First-principles data

Q: What does HSE06 give for K$_3$NbO$_2$SeS [Cmc2$_1$]?
A: The formation energy from the elements is -1.83 eV atom⁻¹.

Task: estimate the LDA result for Re$_3$VS$_6$Se$_2$ [P3m1] (remark: doubtful: it includes the strain energy of another functional's geometry).
Answer: formation energy from the elements -0.48 eV atom⁻¹

Q: What does r2SCAN give for AsAlNSb [P3m1]?
A: The formation energy from the elements is 0.39 eV atom⁻¹.

Task: estimate the r2SCAN-L result for beta-mercury sulfide.
Answer: formation energy from the elements -0.16 eV atom⁻¹
Experimentally, HgS (F-43m) has a formation enthalpy of -53.6 kJ/mol, or -0.278 eV/atom (metacinnabar, 298.15 K).

Q: What does HSE06+D3(BJ) give for ZrTeFI [R3m]?
A: The formation energy from the elements is -1.91 eV atom⁻¹.

Task: estimate the HSE06 result for ordered RuNiCuAl$_{0.5}$Ga$_{0.5}$ [P4mm] (remark: doubtful: it includes the strain energy of another functional's geometry).
Answer: formation energy from the elements -0.13 eV atom⁻¹

Q: What does HSE06 give for Ag2TeS [Cmc21] (remark: doubtful: it includes the strain energy of another functional's geometry)?
A: The formation energy from the elements is -0.05 eV atom⁻¹.

Q: What does r2SCAN+D4 give for AgAlSe2 [Amm2] (remark: doubtful: it includes the strain energy of another functional's geometry)?
A: The formation energy from the elements is -0.57 eV atom⁻¹.